Compound  Case  Method  Remark  Mean height above the valence-band top of the Sc d level resonant with the conduction band [eV]  E$_{min}$ − E$_{VBM}$ for the Sc d level in the conduction band [eV]  Upper edge of the scandium d resonance in the conduction band with respect to the valence-band maximum [eV]  Sc d-level filling in the conduction band [%]  Weight on the Sc site of the Sc d level in the CB [%]
Sc-substituted InGaZnO$_4$ (R3m, 25% of the Ga sublattice, 3.1×10²¹ cm⁻³)  Ga/Zn layer-ordered crystal, periodic neutral dopants, pristine r2SCAN cell, no SOC  LAK on r²SCAN geometries  not checked against measurements  5.63  5.06  6.05  0.0  68